* Y2ScZn [P4mm, tetragonal], neutral Zn self-interstitial, 32-atom supercell, elemental reference states: DFT-PBEsol E_f 0.73 eV
* Ba3Sr3Ca8 [P-1], neutral Sr vacancy (next to 4 Ba, 6 Ca and 2 Sr), 28-atom cell, from the pure elements: OFR2 (remark: doubtful: it includes the strain energy of another functional's geometry) E_f 0.87 eV